First-principles data

CsRb3Au2P2 (Pm) was studied in r2SCAN+rVV10, where its effective mass of electrons equals 0.37 mₑ. Within r2SCAN, Cs2TiW3O12 (R-3m) is found to have an effective mass of electrons of 1.30 mₑ. Ba2ScAlS5 (Cmc21) was studied in r2SCAN+rVV10, where its effective mass of electrons equals 0.61 mₑ. Within r2SCAN+rVV10, AgAl₂ITe₃ (Cm) is found to have an effective mass of electrons of 0.39 mₑ. Within r2SCAN, NiScON (P4/mmm) is found to have an effective mass of electrons of 1.10 mₑ. Within r2SCAN+rVV10, C₉H₁₀N₂O₄ (P1̄) is found to have an effective mass of electrons of 16.00 mₑ. Ca₂GeS₄ (Fddd) was studied in r2SCAN+rVV10, where its effective mass of electrons equals 0.63 mₑ. Within r2SCAN, AsCa₂NSr (P4/mmm) is found to have an effective mass of electrons of 0.25 mₑ. Within r2SCAN, O₁₁RaTa₂V₂ (R3̄m) is found to have an effective mass of electrons of 1.20 mₑ. C₅H₁₆Cl₂MgO₉P₂ (P1̄) was studied in r2SCAN+rVV10, where its effective mass of electrons equals 23.00 mₑ. Within r2SCAN+rVV10, P₂PtSr₃ (Pnma) is found to have an effective mass of electrons of 0.89 mₑ. C₄H₃₂Ca₃O₂₆P₂ (P1̄) was studied in r2SCAN+rVV10, where its effective mass of electrons equals 4.90 mₑ. Fr2NpCl6 (P-3m1) was studied in r2SCAN+rVV10, where its effective mass of electrons equals 14.00 mₑ. Within r2SCAN, CuFSSr (P4/nmm) is found to have an effective mass of electrons of 0.37 mₑ. Within r2SCAN, AgF3 (Pnma) is found to have an effective mass of electrons of 0.97 mₑ. CsPaSe₃ (Pm3̄m) was studied in r2SCAN+rVV10, where its effective mass of electrons equals 5.60 mₑ.